Calculated properties

Q: What does rev-vdW-DF2 give for a (11-20)-oriented SnGeSeTe surface (space group R3m) (4.2 Å film)?
A: The electron affinity is 3.88 eV.

Task: estimate the DFT-PBE result for the (11-20) surface of MnZnOTe (space group P3m1) (5.9 Å film).
Answer: electron affinity 4.11 eV

Task: estimate the PBE+D3(BJ) result for a free-standing 2D crystal of BiSbS3 (space group R3m) (3 layers) (remark: doubtful).
Answer: electron affinity 5.19 eV

Q: What does DFT-PBE give for the (11-20) surface of Cd2SSe (space group R-3m) (3.9 Å film)?
A: The electron affinity is 4.19 eV.